Simulation summary

compound & symmetry & case & functional & remark & surface energy per unit area [J m-2] \\
\hline
TiCoAl & P63/mmc & (10-10) surface, 7.2 Å film & HSE06 & doubtful: it includes the strain energy of another functional's geometry & 2.44 \\
CaGeO$_3$ perovskite(001) slab & Pnma, orthorhombic & 7.9 Å film & r2SCAN & doubtful: it includes the strain energy of another functional's geometry & 1.33 \\
hexagonal Hf$_2$CSb(11-20) slab & P6$_3$/mmc, hexagonal & 5.1 Å film & PBEsol & - & 2.05 \\
NiAl3 & Pnma & (001) surface, 12.0 Å film & BEEF-vdW & doubtful: it includes the strain energy of another functional's geometry & 1.45 \\
hexagonal Al$_3$IrRu$_2$Sc$_3$(10-10) slab & P-62m, hexagonal & 17.6 Å film & LDA & doubtful: it includes the strain energy of another functional's geometry & 1.79 \\
monoclinic Sc$_2$Se$_3$(100) slab & P2$_1$/m, monoclinic & 13.0 Å film & HISS & doubtful: it includes the strain energy of another functional's geometry & 0.69 \\
MgZrN2 & I41/amd & (110) surface, 11.0 Å film & r2SCAN+rVV10 & - & 3.00 \\
monoclinic AlCu$_3$Pt$_4$(100) slab & C2/m, monoclinic & 5.9 Å film & HSE06 & doubtful: it includes the strain energy of another functional's geometry & 1.87 \\
tetragonal InCu$_8$(100) slab & I4/mmm, tetragonal & 11.6 Å film & r2SCAN & - & 1.61 \\
trigonal Ca$_2$BaP$_2$(10-11) slab & P-3m1, trigonal & 14.5 Å film & vdW-DF2 & doubtful: it includes the strain energy of another functional's geometry & 0.51 \\
tetragonal Al$_5$Ni$_4$Nb(101) slab & P4/mmm, tetragonal & 8.4 Å film & optB86b-vdW & doubtful: it includes the strain energy of another functional's geometry & 2.47 \\
hexagonal Al$_3$Cr(0001) slab & P6$_3$/mmc, hexagonal & 9.1 Å film & PBEsol & - & 1.16 \\
Ga3Al2P5 & C2 & (100) surface, 4.3 Å film & HSE06 & - & 1.47 \\
ScRh3 & Pm-3m & (311) surface, 5.8 Å film & PET-OMAD-S (machine-learned potential) & - & 2.28 \\
tetragonal Cu$_4$Rh$_3$(110) slab & I4/mmm, tetragonal & 7.5 Å film & r2SCAN & - & 2.18 \\
tetragonal ScSr$_2$O$_3$F(100) slab & P4/nmm, tetragonal & 8.0 Å film & SevenNet-0 (machine-learned potential) & - & 0.71 \\
tetragonal Sn$_2$NiAuBa(100) slab & P4/nmm, tetragonal & 4.7 Å film & SCAN+rVV10 & doubtful: it includes the strain energy of another functional's geometry & 0.81 \\
Na4LiI5 & Immm & (001) surface, 11.2 Å film & WC & doubtful: it includes the strain energy of another functional's geometry & 0.25 \\
rhombohedral La$_4$AsTe$_3$(10-10) slab & R-3m, rhombohedral & 5.1 Å film & rev-vdW-DF2 & doubtful: it includes the strain energy of another functional's geometry & 0.84 \\
orthorhombic In$_2$Sr$_3$P$_4$(001) slab & Pnnm, orthorhombic & 4.3 Å film & HSE06 & - & 0.73 \\
trigonal FeSrO$_6$I(11-20) slab & P312, trigonal & 5.2 Å film & r2SCAN & not the ground state & 0.82 \\
cubic Ru$_6$Nb$_2$B(111) slab & Fm-3m, cubic & 18.2 Å film & HSE12 & doubtful: it includes the strain energy of another functional's geometry & 3.08 \\
monoclinic MoTa$_3$N$_4$(110) slab & P2/m, monoclinic & 10.0 Å film & HSE06 & doubtful: it includes the strain energy of another functional's geometry & 2.38 \\
trigonal Cu$_2$Rh(0001) slab & P-3m1, trigonal & 12.5 Å film & HSE06 & doubtful: it includes the strain energy of another functional's geometry & 1.51 \\
trigonal IrCdRbCl$_6$(11-20) slab & P312, trigonal & 6.5 Å film & r2SCAN+rVV10 & - & 0.44 \\
Ru3Ga2Al & Cmmm & (010) surface, 12.7 Å film & PBEsol & - & 2.05 \\
Heusler YAu2In & Fm-3m & (110) surface, 4.9 Å film & r2SCAN & - & 0.97 \\
tetragonal AgScTe$_2$(001) slab & P-42$_1$m, tetragonal & 13.7 Å film & PET-OMat-S (machine-learned potential) & - & 0.20 \\
tetragonal Zn$_4$CuHf$_5$(110) slab & P4/mmm, tetragonal & 9.2 Å film & r2SCAN & - & 1.93 \\
NaBi3O4Br2 & Amm2 & (110) surface, 7.8 Å film & PBEsol & - & 0.58 \\
tetragonal Zn$_5$NbHf$_4$(101) slab & P4/mmm, tetragonal & 6.5 Å film & r2SCAN & - & 2.06 \\
trigonal LiCsTeCl$_6$(11-20) slab & P312, trigonal & 6.6 Å film & HSE06 & doubtful: it includes the strain energy of another functional's geometry & 0.16 \\